| formula | space group | functional | net magnetization [μ_B/atom] |
|---|---|---|---|
| Ni2MnFe | P4/mmm | PBE | 1.88 |